tetragonal K₂Ac₂Hf₃O₁₀ [No. 139] was studied in r²SCAN, where its energy above the ground-state hull equals 0.0 meV/atom, its cohesive energy equals 6.76 eV per atom, its volumetric mass density equals 7.82 g/cm^3 and its formation energy with SOC equals -3.446 eV per atom.